With r2SCAN+D3(BJ), we obtain for SrAl$_{2}$S$_{4}$ (strontium thioaluminate) (I422, no. 97) ((110) biaxial strain, ε = -1.6%) a lowest optical phonon frequency at Γ (imaginary shown as negative) of 62.57 1/cm, an average ε$_{∞}$ of 4.352 and a directionally averaged long-wavelength refractive index of 2.086. With EAM (force field), we obtain for Ta$_{2}$CoNi$_{3}$ (R$\bar{3}$m, no. 166) an elastic-constant Debye temperature T$_{D}$ of 334.3 K. Calculations on Pt$_{4}$S$_{3}$O (I$\bar{4}$2m, no. 121) with rSCAN (remark: doubtful: it includes the strain energy of another functional's geometry) yield a formation enthalpy of -0.50 eV per atom. With rev-vdW-DF2, we obtain for In$_{2}$SnTeO$_{8}$ (Cmmm, no. 65) (at a pressure of 2 GPa) a V/N of 12.5 Å^3/atom. With PBEsol, we obtain for Sb2AlP2As (P-3m1) a formation enthalpy of -0.03 eV per atom. With HSE06, we obtain for InSnSb (P6$_{3}$mc, no. 186) (-1.2% strain applied along the [0001] axis) a computed electronic band gap of 0.00 eV. Calculations on B$_{3}$N$_{2}$P (I$\bar{4}$m2, no. 119) with LDA yield a VRH shear modulus G of 266.4 GPa, a VRH-averaged elastic modulus E of 607.0 GPa, a C11 of 636.6 GPa, a C12 of 48.11 GPa and a C13 of 141.4 GPa. Calculations on Sc$_{3}$Te (Cmcm, no. 63) with PET-OMAD-S (machine-learned potential) yield a VRH shear modulus G of 37.12 GPa, a VRH-averaged elastic modulus E of 93.62 GPa, a Voigt-Reuss-Hill Poisson ratio ν$_{VRH}$ of 0.261, a longitudinal sound velocity v$_{l}$ (polycrystalline) of 4.904 km/s, a transverse wave speed c$_{T}$ in a polycrystalline solid of 2.788 km/s and an elastic-constant Debye temperature T$_{D}$ of 325.3 K.